SiO2 glass, one NO molecule, at one cell's bottleneck, in a ring of 7 Si and 7 O atoms, centred 2.22 Å from the nearest atom of the undisturbed glass, closest contact N to O 2.51 Å / r2SCAN on r2SCAN+rVV10 geometries (remark: not checked against measurements; a learned potential made the glass; the search can miss sites where the gas takes an electron or reacts) / barrier to permeation (highest point of the easiest path through the glass, relative to the free gas) 0.72 eV / barrier to diffusion (highest point of the easiest path through the glass, relative to the lowest site) 0.85 eV